Computed values

Compound; Symmetry; System; Theory; Density of states within about 0.2 eV of the Fermi level [states/eV per atom]; Energy relative to the unstrained cell [meV/atom]; Mean in-plane stress, positive in tension [GPa]
HfTiNbN₃; P3m1, No. 156; under biaxial strain of -0.8% in the (0001) plane; PBE; 0.412; 2.057; -3.527